First-principles data

Compound	Space group	System	Method	Remark	Overall reaction energy per atom removed [eV]
pristine β-Ga$_{2}$O$_{3}$(010)	-	reaction Ga* + 3 HCl(g) + 2 PEt3(g) → Ga vacancy holding 3 H + GaCl3(PEt3)2(g) at a top Ga atom (originally bonded to 3 O), 1.37 nm² supercell	HSE06-D3(BJ)//r2SCAN+rVV10	not checked against measurements; the surface is metastable, as it has a lower form	-6.46
fluorinated m-ZrO$_{2}$($\bar{1}$11) with 18.0 F/nm²	-	reaction Zr* + 4 F* + 2 C2H6(g) → Zr vacancy + ZrF2(C2H5)2(g) + 2 HF(g) at a top Zr atom (originally bonded to 6 F; already out on the surface, 6.4 Å from its lattice site), rebuilt surface geometry, in-plane cell area 1.33 nm²	ωB97M-V//r2SCAN+rVV10	r2SCAN+rVV10 missed its lab check on which materials etch; the surface has many rebuilt forms, and lower ones may exist; the surface is metastable, as it has a lower form	7.46
CuCl(110) surface	-	reaction Cu* + Cl* + C2H6(g) → Cu vacancy + Cu(C2H5)(g) + HCl(g) at a top Cu atom (originally bonded to 3 Cl), 1.60 nm² supercell	rev-vdW-DF2//r2SCAN+rVV10	r2SCAN+rVV10 missed its lab check on which materials etch; the whole slab distorted, so it may not be the real surface	3.81
bulk AlF3	R-3c	etch reaction AlF3(s) + 2 Htfac(g) → AlF(tfac)2(g) + 2 HF(g) (tfac = trifluoroacetylacetonate)	HSE06-D3(BJ)//r2SCAN+rVV10	only r2SCAN+rVV10 has a lab check's verdict	2.07
amorphous HfOF$_{2}$	-	reaction Hf* + 4 F* + 4 SiH4(g) → Hf vacancy + HfH4(g) + 4 SiH3F(g) at a top Hf atom (originally bonded to 6 F), 1.39 nm² supercell	HSE06-D3(BJ)//r2SCAN+rVV10	r2SCAN+rVV10 missed its lab check on which materials etch; one site of one small amorphous model	7.36
β-ZrF4(100)	-	reaction Zr* + 4 F* + 2 Hacnac(g) → Zr vacancy + ZrF2(acnac)2(g) + 2 HF(g) (acnac = 4-iminopent-2-en-2-olate) at a top Zr atom (originally bonded to 6 F), 1.54 nm² cell	RPBE//r2SCAN+rVV10	r2SCAN+rVV10 missed its lab check on which materials etch	1.28
CrF$_{3}$ in its bulk form	R-3c	etch reaction CrF3(s) + CH4(g) → CrF2(CH3)(g) + HF(g)	RPBE//r2SCAN+rVV10	only r2SCAN+rVV10 has a lab check's verdict	3.08
beta-PbF$_{2}$ (111)	-	reaction Pb* + 2 F* + 2 HCOOH(g) → Pb vacancy + Pb(HCOO)2(g) + 2 HF(g) at a top Pb atom (originally bonded to 7 F), 1.35 nm² supercell	rev-vdW-DF2//r2SCAN+rVV10	r2SCAN+rVV10 missed its lab check on which materials etch; may include a rearrangement of the surface; the vacancy's form may be peculiar to r2SCAN+rVV10	2.94
HfF4(100) with one added HfF4 unit	-	reaction Hf* + 4 F* + HNMe2(g) → HfF3(NMe2)(g) + HF(g) at the added Hf atom (originally bonded to 6 F), 1.52 nm² cell	rev-vdW-DF2//r2SCAN+rVV10	r2SCAN+rVV10 missed its lab check on which materials etch	2.44
Al$_{2}$O$_{3}$ in its bulk form	R-3c	etch reaction 1/2 Al2O3(s) + 3 HCl(g) + en(g) → AlCl3(en)(g) + 1.5 H2O(g) (en = ethylenediamine)	r2SCAN+rVV10	-	-0.53
ScF$_{3}$(100), fivefold site	-	reaction Sc* + 3 F* + 2 NH3(g) → Sc vacancy + ScF(NH2)2(g) + 2 HF(g) at a top Sc atom (originally bonded to 5 F), 1.62 nm² supercell	HSE06-D3(BJ)//r2SCAN+rVV10	r2SCAN+rVV10 missed its lab check on which materials etch; includes a rearrangement of the surface; the vacancy's form may be peculiar to r2SCAN+rVV10	8.38
CaF2(111)	-	reaction Ca* + 2 F* + 2 CH3OH(g) → Ca vacancy + Ca(OCH3)2(g) + 2 HF(g) at a top Ca atom (originally bonded to 7 F), 1.52 nm² cell	ωB97M-V//r2SCAN+rVV10	r2SCAN+rVV10 missed its lab check on which materials etch	7.97